Computed values

YCu<sub>3</sub>Sb<sub>2</sub> [P-3m1], spin-paired calculation
functional: r²SCAN+rVV10
formation enthalpy: -0.37 eV per atom